Computed values

When the reaction NH* → H* + N* on Si-terminated Mo3Si(110) is calculated with RPBE//rev-vdW-DF2 (remark: not checked against measurements), the reaction energy at infinite separation of the adsorbed species is 0.80 eV.

We ran HSE06 on O vacancy with 2 added H atoms near the amorphous HfO2/amorphous SiO2 interface (at a depth of 0.3 Å in amorphous HfO2 from interface 1) (remark: one site in one model; a lower structure may be missing; not checked against measurements) and found that its energy change on passivation, atoms exchanged with H2 molecules, Fermi level at midgap of amorphous HfO2 (negative if exothermic) is 0.03 eV.

When an O atom (bonded to 3 In and 1 Zn at 2.00 to 2.22 Å) in amorphous In-Ga-Zn oxide (In:Ga:Zn = 4:1:1) (defect-free, quenched sample 3) is calculated with r2SCAN (remark: such values missed their lab check; a learned potential made the glass), the ¹⁷O quadrupolar coupling constant C_Q is -1.69 MHz and the EFG asymmetry parameter η is 0.78.

When the Σ7 (321)[-111] symmetric tilt grain boundary in CsCl-type IrAl is calculated with RPBE (remark: not checked against measurements), the W_sep is 2.91 J/m2.

When BCl3 on the 2×1 reconstructed Si(100) surface terminated by one H per dimer atom (non-dissociative adsorption, θ = 0.85 nm⁻²) is calculated with RPBE-D3//r2SCAN+rVV10 (remark: not checked against measurements), the energy of adsorption, negative when adsorption is favorable is -0.25 eV.

When the dissociation of adsorbed CH2C into adsorbed CHC and H on the Al/Co-terminated CoAl(110) surface is calculated with rev-vdW-DF2 (remark: this method missed its lab check), the activation energy from the adsorbed reactant is 0.90 eV.

We ran rev-vdW-DF2 on an ordered monolayer of the sulfonic acid C6H6O3S (R-SO3H → RSO3* + H*, R = phenyl, H* on a surface anion) on bare monoclinic WO3(001) (1.84 molecules per nm², 1 per cell) (remark: this kind of calculation missed its lab check; such tilts were far too large; protons moved, so the layer isn't quite the equation's product) and found that its tilt angle of the tails relative to the surface normal is 61 deg.

We ran PBEsol on Mo on Si's site in TiSi2 (space group Fddd) (with a the shortest axis and c the longest) (remark: not checked against measurements) and found that its formation energy above that of the most favorable Mo site, at the Ti-rich extreme where the formation energy of a native defect falls to zero is 0.67 eV, its formation energy above that of the most favorable Mo site, at the Si-rich extreme where the formation energy of a native defect falls to zero is 5.97 eV and its relative formation energy of Mo (most stable site = 0) at chemical potentials midway between the two limits is 3.32 eV.

We ran r2SCAN on an O atom (bonded to 2 In and 2 Zn; 2.57 Å from the defect) at interstitial H (charge -1; as H on metal; nearest metals Zn at 1.7 Å, In at 1.8 Å, Ga at 2.5 Å, Zn at 3.3 Å and Zn at 3.3 Å) in a-InGaZnO4 obtained at a quenching rate of 270 K ps⁻¹ (remark: not checked against measurements; a learned potential made the glass; usually not the lowest form at this charge; without the cell's charged background, about 0.2 eV higher per unit of positive charge; with the core hole its sign may differ) and found that its initial-state contribution to the O 1s binding energy shift from the average over O atoms in the defect-free film is -0.09 eV and its initial-state O 1s core-level binding energy shift relative to the same atom in the defect-free structure is -0.10 eV.

When a pair of neutral V and Co atoms in vacuum (lowest electronic state found, relative to the separated-atom limit) is calculated with scalar-relativistic ωB97M-V (remark: not checked against measurements), the E_int at R = 0.2 Å is 11397.0 eV, the E_int at R = 0.25 Å is 6922.0 eV, the E_int at R = 0.3 Å is 4431.7 eV, the E_int at R = 0.35 Å is 2992.0 eV, the E_int at R = 0.4 Å is 2115.7 eV and the E_int at R = 0.45 Å is 1535.4 eV.

When a wurtzite ZnO (11-20) slab model (space group P63mc, 10 cation layers, no substrate) (-2% equibiaxial strain, adsorbate-free) is calculated with r2SCAN+rVV10 (remark: not checked against measurements), the surface energy γ (mean of both faces, relative to the equally strained crystal) is 1.42 J/m2, the energy relative to the bulk wurtzite (P63mc) phase without strain is 257.7 meV per cation, the energy of the equally strained crystal that it was cut from relative to the bulk wurtzite (P63mc) phase without strain is 10.0 meV per cation and the abs. face-to-face vacuum-level offset is 0.02 eV.

We ran r2SCAN on arsenic on the silicon site in beta-N4Si3 (space group P63/m, hexagonal) (total magnetic moment 0 μB for q = -1 and 1 μB for q = -2) (remark: it has rearranged away from the named sites; one charge is never the lowest (negative U); such values missed their lab check) and found that its luminescence band width at 0 K for capture of a hole by the defect with charge -2 is 0.57 eV.

When L21 CuRh2Sn is calculated with r2SCAN, the cell parameter a is 6.1543 Å. Experimentally, it has a = 6.146 Å (L21 Heusler, powder, 298 K).

When a C atom (bonded to 3 H and C; one of 2 alike) of intact adsorbed AlMe2(OiPr) on α-Al2O3 (0001) (hydroxylated, bridging OH: 15.3 nm⁻²) (surface concentration Γ = 0.73 nm⁻²) is calculated with r2SCAN on r2SCAN+rVV10 geometries, the ground-state q_Bader(C) is 0.01 e, the Q_Bader of C (final state, incl. core-hole charge) is -1.08 e and the core-hole-induced increase in the adsorbate's Bader electron count (overestimates CT) is 0.06.

When a reorganized amorphous SiO2 surface with F after removal of 1.4 O/nm² and addition of 2 F in place of each (lateral cell area of 1.45 nm²) is calculated with r2SCAN+rVV10 (remark: from a provisional projection; one patch of a glass that a learned potential made), the average Si-O back-bond ICOHP before surface modification (bonds that stay intact, surface Si that receives 1 added F) is -8.99 eV and the final-state average ICOHP of the unbroken back bonds to O of surface Si atoms having 1 added F neighbours is -9.15 eV.

When a Ga atom (bonded to 4 O; 3.07 Å from the defect) at an O vacancy holding two H (charge +2; as one H on metal and a hydroxyl; the missing O was bonded to 3 Ga; nearest metals Ga at 1.8 Å, Ga at 1.9 Å, Ga at 2.2 Å, Ga at 3.4 Å and Ga at 3.7 Å) in amorphous Ga-Zn oxide (Ga:Zn = 5:1) is calculated with r2SCAN (remark: not checked against measurements; a learned potential made the glass; without the cell's charged background, about 0.2 eV higher per unit of positive charge; with the core hole its sign may differ), the initial-state contribution to the Ga 1s binding energy shift from the average over Ga atoms in the defect-free film is 0.01 eV and the initial-state Ga 1s core-level binding energy shift relative to the same atom in the defect-free structure is 0.44 eV.

We ran HSE06 on r2SCAN geometries on an O atom (bonded to 1 In and 2 Ga; 2.73 Å from the defect) at an O vacancy holding two H (charge +2; as one H on metal and a hydroxyl; the missing O was bonded to 2 In, 1 Ga and 1 Zn; nearest metals Ga at 1.7 Å, In at 2.2 Å, Zn at 2.6 Å, In at 2.7 Å and Ga at 3.7 Å) in amorphous mixed oxide of indium, gallium and zinc in the atomic proportions 1:3:2 (remark: such values missed their lab check; a learned potential made the glass) and found that its ¹⁷O quadrupolar coupling constant C_Q is 4.11 MHz.

We ran r2SCAN on r2SCAN+rVV10 geometries on the reaction Si-CH3 + NH3 → Si-NH2 + CH4 of one molecule with one Si-CH3 bond in a-SiC:H with 42 at.% H (modeled as Si40C44H60) (for cleavage of one typical Si–C bond of length 1.89 Å, Si center bound to 4 C, departing C bound to 3 H and 1 Si, angles at C of 111°, 111° and 112° to the bond) (remark: barely checked against measurements; the glass is a bond-switching model; probably about 0.2 eV too low, to judge by coupled cluster on molecules) and found that its saddle-point energy (isolated molecule + pristine glass taken as zero) is 3.14 eV and its barrier height from the molecule's lowest-energy configuration adjacent to the bond is 2.45 eV.

We ran ωB97M-V//ωB97X-D3(BJ) on the gas-phase dissociation WCp(CO)(NO)⁺ → WCp(CO) + NO⁺ (remark: not checked against measurements; far from the other functionals; the double hybrid and the other functionals disagree; a ground state's spin is unsure) and found that its ΔE_diss(0 K) is 5.97 eV.

When a Si dangling bond (backed by two Si and one O) with P in place of the Si near the interface of Al2O3 on Si(001) (0.6 Å into the Si from interface 2, the lower (001) face of Si against Al2O3) is calculated with TASK (remark: one site in one model; one charge is only metastable; the same calculation in HSE06 missed its lab check), the defect level (0/-1) above EV of silicon is -0.79 eV.

When an F atom (in FS; bonded to S) of reacted SF4 (split into FS (on Co and Si) and 3 × F (on Si)) on Si-terminated bare CoSi2(111) surface (outermost trilayer Si-Co-Si) (surface concentration Γ = 0.91 nm⁻²) is calculated with PBEsol ΔSCF on r2SCAN+rVV10 geometries (remark: not checked against measurements; other products may be lower), the F 1s core-electron binding energy (CEBE) shift, with the work function of the surface without adsorbate added, vs. the mean CEBE of the inequivalent F atoms attached to S in an isolated SF4 molecule is -4.29 eV.

We ran scalar-relativistic PBE0 on a pair of neutral Sb and W atoms in vacuum (lowest state found, classical two-body scattering using the repulsive portion of V(R), COM collision energy) (remark: not checked against measurements) and found that its transport cross section at 100 eV is 5.69 Å², its transport cross section at 300 eV is 3.65 Å², its transport cross section at 1000 eV is 2.09 Å² and its transport cross section at 3000 eV is 1.18 Å².

When the gas-phase dissociative electron attachment e⁻ + CF3OCF=CF2 → CF2CFO + CF3⁻ (parent molecule: perfluoro(methyl vinyl ether)) is calculated with B2GP-PLYP-D3(BJ)//ωB97X-D3(BJ) (remark: not checked against measurements), the thermochemical threshold at 0 K is 0.59 eV.

We ran LAK on r2SCAN geometries on bulk Si (Fd-3m) containing Tl_Si defects at a site fraction of 1.56% (7.7×10²⁰ cm⁻³) (periodically doped with neutral impurities, r2SCAN cell parameters from before doping, excluding SOC) (remark: the same calculation in HSE06 missed its lab check) and found that its hole optical mass from rigid-band filling of the pure host to the same carrier concentration is 0.380 m₀ and its ħω_p (unscreened, undoped host in the RBA, equal hole density) is 1.68 eV.